BaIr2C [P4/mmm]
functional: PBEsol with the coupling to phonons
electronic heat capacity coefficient γ_el: 6.82 mJ/(mol K²)

LuHfAu4 intermetallic [P4/mmm, No. 123]
functional: DFT-r2SCAN
net magnetic moment μ: 0.0 μB per atom